DFT results

HSE06 hybrid DFT run on Ge on Hf's site near the interface of monoclinic HfO2(001) on amorphous SiO2, depth 0.5 Å into m-HfO2 measured from interface 2, 7 O neighbours (remark: one site in one model; a metastable level; includes a wider rearrangement of the stack; this method missed its lab check; includes rebonding) finished: optical level for charge +1 to 0, above the valence-band maximum of monoclinic HfO2 = 2.52 eV, ionic relaxation energy in charge state 0 after a vertical transition from charge state +1 = 1.88 eV, offset ΔQ of the potential energy minima in the configuration coordinate diagram, +1/0 = 11.4 amu^½ Å